First-principles data

Crystal & Case & Theory & Remark & Initial-state Zn 1s core-level binding energy shift relative to the Zn average in the defect-free film [eV] & Initial-state contribution to the Zn 1s binding energy shift, referenced to the same atom with no defect present [eV] \\
\hline
non-crystalline Ga-Zn oxide of metal composition Ga:Zn = 1:5 & Zn atom (bonded to 4 O; 3.91 Å from the defect) (the higher in shift of 2 such) at an O vacancy holding two H (charge +2; as one H on metal and a hydroxyl; the missing O was bonded to 4 Zn; nearest metals Zn at 1.9 Å, Zn at 2.0 Å, Zn at 2.4 Å, Zn at 2.7 Å and Zn at 3.5 Å) & r2SCAN & not checked against measurements; a learned potential made the glass; without the cell's charged background, about 0.2 eV higher per unit of positive charge; with the core hole its sign may differ & 0.02 & 0.14 \\